Ni2CoGe [P4/mmm, No. 123]
functional: r2SCAN meta-GGA
electrons per atom (filled shells, Ni 3d): 8.9
band centre from the Fermi level (filled shells, Ni 3d): -2.16 eV
electrons per atom (filled shells, Co 3d): 7.8
band centre from the Fermi level (filled shells, Co 3d): -2.57 eV
electrons per atom (filled shells, Ge 4s): 1.5
band centre from the Fermi level (filled shells, Ge 4s): -9.88 eV

CsRbSe5 [Cm, No. 8]
functional: r2SCAN+rVV10
electrons per atom (filled shells, Cs 5p): 6.0
band centre from the valence band top (filled shells, Cs 5p): -8.38 eV
electrons per atom (filled shells, Rb 4p): 6.0
band centre from the valence band top (filled shells, Rb 4p): -11.20 eV
electrons per atom (filled shells, Se 4p): 4.4
band centre from the valence band top (filled shells, Se 4p): -2.76 eV

Rb5SI2Br [Cmcm, No. 63]
functional: r2SCAN+rVV10
electrons per atom (filled shells, Br 4p): 5.8
band centre from the valence band top (filled shells, Br 4p): -2.71 eV

Cs4SrH6 [R-3c, No. 167]
functional: r2SCAN+rVV10
electrons per atom (filled shells, Cs 5p): 6.0
band centre from the valence band top (filled shells, Cs 5p): -8.07 eV
electrons per atom (filled shells, H 1s): 1.6
band centre from the valence band top (filled shells, H 1s): -0.62 eV